{"formula": "RbFePBr", "sg": "Cc", "case": "+1% uniaxial strain along [001]", "xc": "DFT (r2SCAN)", "remark": "doubtful", "theoretical band gap [eV]": 0.00}
{"formula": "tetragonal SiGe3", "sg": "P-4m2, tetragonal", "case": "under biaxial strain of -3% in the (001) plane, other dimensions fixed", "xc": "revPBE", "theoretical band gap [eV]": 0.29}